Simulation summary

r2SCAN run on low-density amorphous structure of InGaZnO4 at 4.75 grams per cubic centimetre, In atom (with a share of the trapped electrons; neighbours O at 2.17, 2.20 and 2.20 Å; nearest metal Zn at 2.54 Å; 2.87 Å from the defect) at an O vacancy (charge 0; the missing O was bonded to 2 In, 1 Ga and 1 Zn; nearest metals Ga at 2.0 Å, Zn at 2.5 Å, In at 2.6 Å, In at 2.9 Å and Zn at 3.3 Å) (remark: not checked against measurements; a learned potential made the glass; with the core hole its sign may differ) finished: initial-state In 1s binding-energy shift (relative to its element's mean in the defect-free film) = 0.21 eV, initial-state In 1s binding-energy shift (relative to the same atom without the defect) = -0.14 eV
r2SCAN run on a-In–Ga–Zn–O with cation ratio In:Ga:Zn = 4:2:3, In atom (bonded to 5 O; to 6 O without the defect; 2.34 Å from the defect) at an O vacancy (charge +2; the missing O was bonded to 2 In and 1 Ga; nearest metals In at 2.3 Å, In at 2.3 Å, Ga at 2.4 Å, Zn at 2.6 Å and Zn at 3.4 Å) (remark: not checked against measurements; a learned potential made the glass; without the cell's charged background, about 0.2 eV higher per unit of positive charge; with the core hole its sign may differ) finished: initial-state In 1s binding-energy shift (relative to its element's mean in the defect-free film) = 0.03 eV, initial-state In 1s binding-energy shift (relative to the same atom without the defect) = 0.26 eV
r2SCAN run on In2O3 with an amorphous structure, In atom (with a share of the trapped electrons; neighbours O at 2.14, 2.14, 2.16 and 2.45 Å; nearest metal In at 2.88 Å; 3.1 Å from the defect) at interstitial H (charge -1; as a hydroxyl; nearest metals In at 2.4 Å, In at 2.5 Å, In at 2.6 Å, In at 2.8 Å and In at 3.1 Å) (remark: not checked against measurements; a learned potential made the glass; the structure isn't a minimum in HSE06; metals trap two of the electrons, and in HSE06 such forms are almost never as stable as charge +1; includes a lasting rearrangement of the glass; without the cell's charged background, about 0.2 eV higher per unit of positive charge; with the core hole its sign may differ) finished: initial-state In 1s binding-energy shift (relative to its element's mean in the defect-free film) = 0.64 eV, initial-state In 1s binding-energy shift (relative to the same atom without the defect) = 0.59 eV